Computed values

Crystal  Space group  Functional  Electronic heat capacity coefficient calculated with r2SCAN, after any correction for spin-orbit interaction [mJ/(mol K²)]  Anisotropic Migdal–Eliashberg critical temperature Tc (r²SCAN, SOC-corrected where applicable) [K]  λep  r2SCAN-based isotropic Migdal–Eliashberg critical temperature corrected for spin-orbit interaction where applicable [K]  r2SCAN pairing gap variation over the Fermi surface, with spin-orbit correction if any [%]  London magnetic penetration depth of the defect-free crystal (r2SCAN plus any SOC correction) [nm]
orthorhombic HfRhSi  Pnma  Eliashberg theory (on r2SCAN's linear response, with PBEsol's spin-orbit correction)  7.73  5.0  0.71  4.7  30  91